Simulation summary

- HfTaSe4 (C2/m): r2SCAN+D4 area-normalized exfoliation energy 16.2 meV/Å², exfoliation energy excluding the vdW contribution 5.06 meV/Å²